Simulation summary

AlF* → Al* + F* on W(110) by harmonic transition-state theory on rev-vdW-DF2 (remark: this method missed its lab check on barriers) → log10 of the forward rate constant in s⁻¹ (200 °C) 0.6, log10 of the forward rate constant in s⁻¹ (300 °C) 2.6, log10 of the forward rate constant in s⁻¹ (400 °C) 4.0, log10 of the backward rate constant in s⁻¹ (300 °C, per site at unit coverages) 9.9, log10 of the reaction probability per collision from the gas (300 °C) 0.0